Calculated properties

Within DFT (PBEsol), Ge<sub>C</sub> in discandium carbide (P-3m1) (with 25% germanium) is found to have a density of states N(E) averaged over approximately E<sub>F</sub> ± 0.4 eV of 0.938 states/eV per atom.
Within DFT (r2SCAN), BMg<sub>2</sub>Ni<sub>3</sub> (R-3m) is found to have a density of states N(E) averaged over approximately E<sub>F</sub> ± 0.4 eV of 0.444 states/eV per atom.
Within DFT (LDA), Ag<sub>7</sub>Cu<sub>2</sub> (C2/m) is found to have a density of states N(E) averaged over approximately E<sub>F</sub> ± 0.4 eV of 0.283 states/eV per atom.
Within HISS, V<sub>In</sub><sup>0</sup> (next to 1 Bi and 5 Te) in BiIn<sub>4</sub>Te<sub>3</sub> (I4/mmm) (32-atom supercell) is found to have a density of states N(E) averaged over approximately E<sub>F</sub> ± 0.4 eV of 0.269 states/eV per atom.
A neutral Cu-on-Ge antisite in Au8CuGe2 (C2/m) (33-atom cell) was studied in r2SCAN+SOC, where its density of states N(E) averaged over approximately E<sub>F</sub> ± 0.4 eV equals 0.290 states/eV per atom.
Within hybrid DFT (HSE06), Ir<sub>Co</sub> (site 2 of 4) in Co<sub>3</sub>Pd<sub>2</sub> (P-6m2) (with 16.7% iridium) is found to have a density of states N(E) averaged over approximately E<sub>F</sub> ± 0.4 eV of 0.536 states/eV per atom, a spin polarization near the Fermi level of -48.88 %, a total spin magnetic moment of the cell of 13.4 μ_B and a maximum site-projected spin moment of 2.365 μ_B.
Within DFT (r2SCAN), a neutral Pt vacancy (12-fold site) in Ca3Pt6PdB2 (C2/m) (36-atom cell) is found to have a density of states N(E) averaged over approximately E<sub>F</sub> ± 0.4 eV of 0.257 states/eV per atom.
Within SOGGA, Sc<sub>Sr</sub> in Cu<sub>2</sub>O<sub>3</sub>Sr (Cmmm) (1 out of 9) is found to have a density of states N(E) averaged over approximately E<sub>F</sub> ± 0.4 eV of 0.319 states/eV per atom.